Computed values

Hg<sub>2</sub>SeTe (space group R3m, no. 160), (11-20) face, 9.0-Å-thick slab by PBEsol → specific surface energy 0.2 J/m2
PtNi<sub>3</sub>Al<sub>4</sub> (space group Cmmm, no. 65), (100) face, 14.6-Å-thick slab by r²SCAN (remark: doubtful: it includes the strain energy of another functional's geometry) → specific surface energy 2.3 J/m2